Within r2SCAN+SOC, the Y_Ti defect (15-fold site) in hexagonal Sn₃Ti₅ (space group No. 193) (1/20 substitution) is found to have a density of states within about 0.4 eV of the Fermi level of 0.818 states/eV per atom.

tetragonal Pb₆AuBa (space group No. 123) was studied in BEEF-vdW, where its density of states within about 0.4 eV of the Fermi level equals 0.413 states/eV per atom.

Within DFT-HSE06, the Pdᵢ (q = 0) defect in hexagonal GaPdLa (space group No. 187) (cell size N_atoms = 36) is found to have a density of states within about 0.4 eV of the Fermi level of 0.603 states/eV per atom.

The Mg_Pt defect in Cu3Au-type Pt₃V (1/24 substitution) was studied in DFT-PBEsol, where its density of states within about 0.4 eV of the Fermi level equals 0.963 states/eV per atom, its spin polarisation near the Fermi level equals 71.81 %, its net spin moment of the cell equals 11.47 μB and its largest spin moment on one atom equals 1.521 μB.

hexagonal Mg₂Si (space group No. 189) was studied in MS2, where its density of states within about 0.4 eV of the Fermi level equals 0.204 states/eV per atom.

A neutral Ca vacancy in CaCuF6 (space group R-3) (32-atom cell) was studied in DFT-PBEsol, where its density of states within about 0.4 eV of the Fermi level equals 0.530 states/eV per atom, its spin polarisation near the Fermi level equals 29.97 %, its net spin moment of the cell equals 2 μB and its largest spin moment on one atom equals 0.472 μB.

Within DFT-HSE06, the Co_Ni defect in rhombohedral GaNi₂La (space group No. 166) (1/16 substitution) is found to have a density of states within about 0.4 eV of the Fermi level of 0.510 states/eV per atom.

Within HSE12, the Rh_Ir defect in hexagonal IrBa₂O₆ (space group No. 186) (1/4 substitution) (remark: doubtful: the cell isn't fully relaxed) is found to have a density of states within about 0.4 eV of the Fermi level of 0.186 states/eV per atom, a spin polarisation near the Fermi level of -99.56 %, a net spin moment of the cell of 2 μB and a largest spin moment on one atom of 1.269 μB.

The As_Ta defect in γ′-Co₃Ta (1/8 substitution) was studied in DFT-HSE06, where its density of states within about 0.4 eV of the Fermi level equals 0.377 states/eV per atom.

Within optB88-vdW, trigonal TiHfP (space group No. 157) is found to have a density of states within about 0.4 eV of the Fermi level of 0.841 states/eV per atom.

Within DFT-r2SCAN, a neutral Ba vacancy in Ba2SrZn2Ga2 (space group R-3m) (28-atom cell) is found to have a density of states within about 0.4 eV of the Fermi level of 0.786 states/eV per atom.

A neutral Nb-on-Ru antisite (next to 1 Nb, 3 Ta and 4 Ti) in Ti3Ta2NbRu6 (space group P-3m1) (36-atom cell) was studied in DFT-r2SCAN, where its density of states within about 0.4 eV of the Fermi level equals 0.748 states/eV per atom.

The Ir_Nb defect in A15 AlNb₃ (1/24 substitution) was studied in r2SCAN+SOC, where its density of states within about 0.4 eV of the Fermi level equals 1.056 states/eV per atom.

Within r2SCAN+SOC, the Ga_In defect in cubic InLa₇ (space group No. 225) (1/4 substitution) is found to have a density of states within about 0.4 eV of the Fermi level of 1.359 states/eV per atom.

Within DFT-HSE06, Sc5BiTe4 (space group Immm) is found to have a density of states within about 0.4 eV of the Fermi level of 0.563 states/eV per atom.

Within DFT-HSE06, orthorhombic AlZnLa (space group No. 62) is found to have a density of states within about 0.4 eV of the Fermi level of 0.405 states/eV per atom.